Calculated properties

Sn2Pb2Se2TeS (space group Cm), ε_[010] = -0.8%, uniaxial / hybrid DFT (HSE06) / distance from Te to its farthest first-shell neighbor: 3.325 Å / average transverse strain: 0.250 %
Ge2STe (space group Cm) / DFT (PBEsol) (remark: doubtful) / distance from Te to its farthest first-shell neighbor: 3.118 Å
BeZn3Se2Te2 (space group Pmm2), at 4.5 GPa / DFT (r2SCAN) / distance from Te to its farthest first-shell neighbor: 2.554 Å / volume change: -6.367 %
Pb5Se4Te (space group C2/m), ε_[001] = +1.5%, uniaxial / hybrid DFT (HSE06) / distance from Te to its farthest first-shell neighbor: 3.226 Å / average transverse strain: -0.484 %
Au2BaSiTe3Se (space group P1), ε_[100] = -1.6%, uniaxial / hybrid DFT (HSE06) / distance from Te to its farthest first-shell neighbor: 2.605 Å / average transverse strain: 0.483 %
In4S2Te3Se (space group P1), -1% biaxial strain in the (010) plane / hybrid DFT (HSE06) / distance from Te to its farthest first-shell neighbor: 2.843 Å / ε⊥ (normal to the (010) plane): 0.803 %
Ni2FeTe4 (space group C2/m), under an applied pressure of 10 GPa / DFT (r2SCAN) / distance from Te to its farthest first-shell neighbor: 2.628 Å / volume change: -8.799 %
HgCu2GeSe2Te2 (space group Fmm2), -0.8% biaxial strain parallel to (010) / DFT (r2SCAN) / distance from Te to its farthest first-shell neighbor: 2.790 Å / ε⊥ (normal to the (010) plane): 0.618 %
CdAg2GeSe2Te2 (space group C2), ε_[010] = -0.5%, uniaxial / DFT (r2SCAN) / distance from Te to its farthest first-shell neighbor: 2.855 Å / average transverse strain: 0.208 %
ZnAl2SeTe3 (space group P1) / DFT (r2SCAN) / distance from Te to its farthest first-shell neighbor: 2.668 Å
Zr2CaTeO8 (space group Cmmm) / hybrid DFT (HSE06) / distance from Te to its farthest first-shell neighbor: 1.957 Å
Mg5S3SeTe (space group Imm2), under an applied pressure of 0.5 GPa / DFT (r2SCAN) / distance from Te to its farthest first-shell neighbor: 2.728 Å / volume change: -0.940 %
RhCuTe4 (space group P2/m), at 4 GPa / DFT (r2SCAN) / distance from Te to its farthest first-shell neighbor: 2.912 Å / volume change: -9.015 %
SnTe (space group Pnma), -1% biaxial strain in the (100) plane / r2SCAN+rVV10 / distance from Te to its farthest first-shell neighbor: 2.978 Å / ε⊥ (normal to the (100) plane): 0.330 %
Cd3MgTe4 (space group Pmm2) / hybrid DFT (HSE06) / distance from Te to its farthest first-shell neighbor: 2.844 Å
HgZn4SeTe4 (space group Cm), +0.75% biaxial strain in the (001) plane / hybrid DFT (HSE06) / distance from Te to its farthest first-shell neighbor: 2.827 Å / ε⊥ (normal to the (001) plane): -0.795 %
PbSn2GeSe2Te2 (space group Pm), -1.6% biaxial strain parallel to (001) / r2SCAN+rVV10 / distance from Te to its farthest first-shell neighbor: 3.655 Å / ε⊥ (normal to the (001) plane): 0.601 %
TeS (space group P1), -1% biaxial strain parallel to (001) / DFT (PBEsol) / distance from Te to its farthest first-shell neighbor: 2.568 Å / ε⊥ (normal to the (001) plane): 0.643 %
SnCu2Te3 (space group Imm2), under an applied pressure of 6 GPa / DFT (r2SCAN) / distance from Te to its farthest first-shell neighbor: 2.791 Å / volume change: -8.894 %
Hg2ZnCdSTe3 (space group Amm2), -0.8% biaxial strain parallel to (001) / DFT (r2SCAN) / distance from Te to its farthest first-shell neighbor: 2.846 Å / ε⊥ (normal to the (001) plane): 1.068 %
PbSn2Ca3Te6 (space group C2/m), +0.5% biaxial strain parallel to (001) / hybrid DFT (HSE06) / distance from Te to its farthest first-shell neighbor: 3.255 Å / ε⊥ (normal to the (001) plane): -0.301 %
SnSTe (space group I212121), -1% uniaxial strain along [100] / hybrid DFT (HSE06) / distance from Te to its farthest first-shell neighbor: 2.742 Å / average transverse strain: 0.197 %
PbGe2Te3 (space group Cm), +2% biaxial strain parallel to (001) / DFT (r2SCAN) / distance from Te to its farthest first-shell neighbor: 3.701 Å / ε⊥ (normal to the (001) plane): -1.661 %
Sr5Se4Te (space group Immm), ε_[001] = +1.2%, uniaxial / DFT (r2SCAN) / distance from Te to its farthest first-shell neighbor: 3.305 Å / average transverse strain: -0.303 %